Crystal & System & Method & Remark & Result \\
\hline
amorphous phase of In-Ga-Zn-O with 4:2:3 cation stoichiometry & nearest metal to an H on metal at an O vacancy holding one H (charge -1; with two electrons trapped on metals) & r2SCAN meta-GGA & such values missed their lab check; a learned potential made the glass; some sites may ionize in a larger cell; some sites include a lasting rearrangement of the glass; most sites are probably less stable than at charge +1 & ⁷¹Ga nuclear quadrupole coupling constant C_Q (mean absolute value, 8 sites with Ga in that position) 22.4 MHz; absolute ⁷¹Ga C_Q (lowest of 8 sites where that metal is Ga) 15.3 MHz; largest absolute ⁷¹Ga NQCC (C_Q) across 8 sites where that atom is Ga 30.2 MHz; 1σ spread in the absolute ⁷¹Ga quadrupole coupling constant C_Q across 8 sites where the atom is Ga 5.6 MHz \\
amorphous In-Ga-Zn oxide (In:Ga:Zn = 1:2:1) & metal atom (of those within 4 Å) whose 1s level changes most at an O vacancy (charge +2) & r2SCAN meta-GGA & such values missed their lab check; a learned potential made the glass; some sites aren't minima in HSE06; some sites include a lasting rearrangement of the glass & ⁷¹Ga nuclear quadrupole coupling constant C_Q (mean absolute value, 16 sites with Ga in that position) 29.0 MHz; absolute ⁷¹Ga C_Q (lowest of 16 sites where that metal is Ga) 9.5 MHz; largest absolute ⁷¹Ga NQCC (C_Q) across 16 sites where that atom is Ga 55.1 MHz; 1σ spread in the absolute ⁷¹Ga quadrupole coupling constant C_Q across 16 sites where the atom is Ga 13.4 MHz; average absolute C_Q of ⁷¹Ga, 12 sites with 4 O neighbours 28.6 MHz; average absolute C_Q of ⁷¹Ga, 3 sites with 5 O neighbours 21.9 MHz \\